Simulation summary

Ti2V3Rh (R-3m) | HSE06 | elastic stiffness c33: 331.6 GPa | elastic stiffness c44: 97.59 GPa | isotropic Poisson ratio (VRH): 0.316 | longitudinal acoustic velocity (polycrystalline average): 6.796 km s⁻¹ | speed of sound (shear waves, polycrystal): 3.525 km s⁻¹ | θD from elastic constants: 481.0 K
LuTlTe2 (P63/mmc), on the lattice of CsLuTe2 | CAM-B3LYP+SOC | elastic stiffness c33: 35.56 GPa | elastic stiffness c44: 4.00 GPa | isotropic Poisson ratio (VRH): 0.272 | longitudinal acoustic velocity (polycrystalline average): 2.138 km s⁻¹ | speed of sound (shear waves, polycrystal): 1.196 km s⁻¹ | θD from elastic constants: 116.6 K
Cu2Rh4HfSi (P4/mmm) | PBEsol | elastic stiffness c33: 262.8 GPa | elastic stiffness c44: 121.4 GPa | isotropic Poisson ratio (VRH): 0.349 | longitudinal acoustic velocity (polycrystalline average): 5.352 km s⁻¹ | speed of sound (shear waves, polycrystal): 2.580 km s⁻¹ | θD from elastic constants: 363.2 K
Ir2Sc4Mg (R-3m) | PBEsol | elastic stiffness c33: 143.6 GPa | elastic stiffness c44: 36.49 GPa | isotropic Poisson ratio (VRH): 0.393 | longitudinal acoustic velocity (polycrystalline average): 4.431 km s⁻¹ | speed of sound (shear waves, polycrystal): 1.857 km s⁻¹ | θD from elastic constants: 233.3 K
TaSr2O4 (I4/mmm) | PBEsol | elastic stiffness c33: 247.0 GPa | elastic stiffness c44: 50.63 GPa | isotropic Poisson ratio (VRH): 0.311 | longitudinal acoustic velocity (polycrystalline average): 5.714 km s⁻¹ | speed of sound (shear waves, polycrystal): 2.990 km s⁻¹ | θD from elastic constants: 409.2 K
chalcopyrite ZnGeAs2 (I-42d), at 0.5 GPa | r2SCAN | elastic stiffness c33: 114.0 GPa | elastic stiffness c44: 58.43 GPa | isotropic Poisson ratio (VRH): 0.246 | longitudinal acoustic velocity (polycrystalline average): 4.991 km s⁻¹ | speed of sound (shear waves, polycrystal): 2.898 km s⁻¹ | θD from elastic constants: 340.1 K [experiment: ZnGeAs2 (I-42d) at ambient pressure: transverse speed of sound = 2.73 km/s, Debye temperature = 263 K (from elastic constants)]
Ca4AsSe2Cl (I4/mmm) | r2SCAN | elastic stiffness c33: 80.01 GPa | elastic stiffness c44: 26.04 GPa | isotropic Poisson ratio (VRH): 0.218 | longitudinal acoustic velocity (polycrystalline average): 5.099 km s⁻¹ | speed of sound (shear waves, polycrystal): 3.060 km s⁻¹ | θD from elastic constants: 339.6 K
SrLi4Ge3 (P4/mmm) | PBEsol | elastic stiffness c33: 45.76 GPa | elastic stiffness c44: 18.94 GPa | isotropic Poisson ratio (VRH): 0.258 | longitudinal acoustic velocity (polycrystalline average): 4.058 km s⁻¹ | speed of sound (shear waves, polycrystal): 2.319 km s⁻¹ | θD from elastic constants: 281.2 K
ZrS2 (R-3m) | rev-vdW-DF2 | elastic stiffness c33: 34.41 GPa | elastic stiffness c44: 3.34 GPa | isotropic Poisson ratio (VRH): 0.287
Sn2Hf3 (P4/mbm) | PBEsol | elastic stiffness c33: 167.0 GPa | elastic stiffness c44: 88.31 GPa | isotropic Poisson ratio (VRH): 0.268 | longitudinal acoustic velocity (polycrystalline average): 4.217 km s⁻¹ | speed of sound (shear waves, polycrystal): 2.373 km s⁻¹ | θD from elastic constants: 282.6 K
TiW2Al2 (P4/mbm) | HSE06 | elastic stiffness c33: 348.0 GPa | elastic stiffness c44: 146.4 GPa | isotropic Poisson ratio (VRH): 0.234 | longitudinal acoustic velocity (polycrystalline average): 6.023 km s⁻¹ | speed of sound (shear waves, polycrystal): 3.549 km s⁻¹ | θD from elastic constants: 472.0 K
VRuGa (P63/mmc) | HSE06 | elastic stiffness c33: 463.1 GPa | elastic stiffness c44: 17.03 GPa | isotropic Poisson ratio (VRH): 0.387